Computed values

| compound | symmetry | system | functional | remark | work function [eV] | experiment |
|---|---|---|---|---|---|---|
| Rh4CoNi4 (1 0 0) | I4/mmm | slab thickness = 7.6 Å | DFT (PBEsol) | - | 4.74 | - |
| SrZnGa2 | Cmcm | (001) surface, 10.1 Å film | DFT (PBEsol) | - | 4.00 | - |
| YZrN2 (1 1 0) | P4/mmm | slab thickness = 7.0 Å | TM | - | 1.92 | - |
| MgLaIrGe2 | I-4m2 | (100) surface, 12.5 Å film | rev-vdW-DF2 | - | 3.73 | - |
| B2 ThSb (1 1 0) | - | slab thickness = 13.5 Å | HSE06 hybrid DFT | - | 3.58 | - |
| ThCd2 (11-20) | P6/mmm | slab thickness = 7.5 Å | HISS | - | 4.14 | - |
| LaRhIn2 (0 0 1) | Cmcm | slab thickness = 4.0 Å | optB88-vdW | - | 3.92 | - |
| Mg5Ag4Cu (1 0 1) | P4/mmm | slab thickness = 12.6 Å | DFT (PBEsol) | - | 3.79 | - |
| NiAu2In (1 0 0) | I4/mmm | slab thickness = 4.0 Å | HISS | - | 4.46 | - |
| Nb3W4 (10-11) | R-3m | slab thickness = 7.7 Å | WC | - | 3.87 | - |
| Sc2SbTe (11-20) | P6_3/mmc | slab thickness = 10.2 Å | HSE12s | - | 3.70 | - |
| VPt (1 0 1) | P4/mmm | slab thickness = 19.8 Å | HSE06 hybrid DFT | - | 4.97 | - |
| AgAl4 (1 0 1) | I4/mmm | slab thickness = 8.5 Å | r2SCAN meta-GGA | - | 3.95 | - |
| BaAgSi | P63/mmc | (11-20) surface, 4.4 Å film | r2SCAN+SOC | - | 2.86 | - |
| Pt5Cu | C2/m | (100) surface, 11.6 Å film | r2SCAN meta-GGA | - | 5.78 | - |
| Bi5Se8 (0 0 1) | F-43m | slab thickness = 6.0 Å | HISS | - | 5.38 | - |
| fcc Zr (1 1 0) | - | slab thickness = 11.0 Å | PBEsol+SOC | - | 3.34 | Zr (P63/mmc): work function 4.05 eV (thermionic) |
| SrCuSn2 | - | (001)-cut slab, approx. thickness 9 Å, Al instead of the outermost Sn | optPBE-vdW | - | 3.79 | - |
| IrRhCoNi | R3m | (11-20) surface, 5.3 Å film | r2SCAN meta-GGA | doubtful | 4.67 | - |
| Ca2Pd2Bi | - | (100)-cut slab, approximately 8 Å thick, indexed in the unit cell of the ordered structure | r2SCAN meta-GGA | - | 2.86 | - |
| V2MoAu (1 0 0) | P4/nmm | slab thickness = 9.2 Å | DFT (PBEsol) | - | 4.12 | - |
| PdSe2 | - | (11-20) film, about 8 Å thick, with Mo for the outermost Pd | DFT (PBEsol) | - | 5.20 | - |
| Co5BSi2 (1 0 1) | I4/mcm | slab thickness = 3.8 Å | DFT (PBEsol) | - | 4.91 | - |
| Co2PdNi2 (0 0 1) | I4/mmm | slab thickness = 8.8 Å | r2SCAN meta-GGA | - | 4.49 | - |